DFT results

| Compound | Symmetry | Theory | Result |
|---|---|---|---|
| Li2MnFe(BO3)2 | Cc | r2SCAN+U shifted to the HSE06 gap | refractive index at 589 nm (at 16° from c) 1.73; refractive index at 589 nm (at 18° from a) 1.77; refractive index at 589 nm (along b) 1.78 |
| BaY2ZnO5 | Pnma | r2SCAN shifted to the HSE06 gap | refractive index at 589 nm (along a) 2.02; refractive index at 589 nm (along b) 2.01; refractive index at 589 nm (along c) 2.01 |
| BaRu2Si2 | Fddd | DFT-r2SCAN | reflectance (450 nm) 47 %; reflectance (550 nm) 47 %; reflectance (633 nm) 41 %; reflectance (650 nm) 41 % |
| K2Mn2(P2O7)F2 | Pbcn, No. 60 | r2SCAN+U | field gradient Vzz (K) 2.17 ×10²¹ V/m²; field gradient's asymmetry (K) 0.86; quadrupole coupling size (K) 3.17 MHz; highest NQR line (K) 1.77 MHz; field gradient Vzz (P) 6.25 ×10²¹ V/m²; field gradient's asymmetry (P) 0.17 |